Simulation summary

| Formula | Space group | System | Theory | Density of states within about 0.2 eV of the Fermi energy [states/eV per atom] | Spin polarization ratio near the Fermi energy [%] | Maximum atom-resolved spin moment [μB] |
|---|---|---|---|---|---|---|
| Ni2AuAg(010) slab | C2/m | 8.3 Å thick film | LDA | 1.295 | -70.44 | 0.612 |